Simulation summary

[PBEsol] tetragonal (P42/nmc) Hf0.5Zr0.5O2 with Sc on 6.25% of the cation sites and Cl on 3.12% of the anion sites, stress-free, one quasi-random Hf15Zr15Sc2O62Cl2 cell (remark: the same calculation in r2SCAN+rVV10 missed its lab check; the tetragonal cell is distorted, and is tetragonal only on average): tr(ε^S)/3 (static, relative) = 31.9, minimum principal value of the static relative permittivity tensor at fixed strain = 22.2, ε_2^S (static, ε_1^S ≤ ε_2^S ≤ ε_3^S, principal values) = 35.4, ε_max^S (static, largest principal value) = 38.1